First-principles data

Ti-doped 3C-SiC (F-43m) with 6.25% of the C sites substituted (3.0×10²¹ cm⁻³) (ordered doping, neutral 3m-symmetry centers, lattice parameters constrained to undoped r2SCAN values, excluding spin-orbit coupling) was studied in DFT (r2SCAN) (remark: not checked against measurements; the valence band edge is ill-defined), where its computed mean energy of the second-lowest impurity band in the gap relative to the VBM equals 1.69 eV, its computed bottom of the second-lowest impurity band in the gap above the valence band edge equals 1.09 eV, its computed upper edge of the second-lowest in-gap impurity band relative to the VBM equals 1.95 eV, its filling of the second-lowest impurity band in the gap equals 100 %, its Ti projection of the second impurity band up from the bottom of the gap equals 46 % and its percentage of the second-lowest in-gap impurity band on the neighbors of Ti equals 23 %.
tetragonal SnO2 (P42/mnm) doped with 5.7×10²⁰ cm⁻³ Se (1.04% of the O sites) (neutral dopants repeated periodically, r2SCAN lattice constants of the undoped host, site symmetry m (Cs), SOC neglected) was studied in TASK on r²SCAN geometries (remark: not checked against measurements; another form is close in energy, and other methods may prefer it), where its computed mean energy of the second-lowest impurity band in the gap relative to the VBM equals 0.70 eV, its computed bottom of the second-lowest impurity band in the gap above the valence band edge equals 0.70 eV, its computed upper edge of the second-lowest in-gap impurity band relative to the VBM equals 0.71 eV, its filling of the second-lowest impurity band in the gap equals 100 %, its Se projection of the second impurity band up from the bottom of the gap equals 47 % and its percentage of the second-lowest in-gap impurity band on the neighbors of Se equals 5 %.
4H-SiC (P63mc) with Te on 1.56% of the C sites (7.6×10²⁰ cm⁻³) (periodic array of neutral dopants, site beside 4 Si (hexagonal), at the undoped r2SCAN lattice, site symmetry m, no spin-orbit coupling) was studied in HSE06 on r²SCAN geometries (remark: not checked against measurements; another form is close in energy, and other methods may prefer it; the valence band edge is ill-defined), where its computed mean energy of the second-lowest impurity band in the gap relative to the VBM equals 2.30 eV, its computed bottom of the second-lowest impurity band in the gap above the valence band edge equals 1.96 eV, its computed upper edge of the second-lowest in-gap impurity band relative to the VBM equals 2.42 eV, its filling of the second-lowest impurity band in the gap equals 100 %, its Te projection of the second impurity band up from the bottom of the gap equals 6 % and its percentage of the second-lowest in-gap impurity band on the neighbors of Te equals 25 %.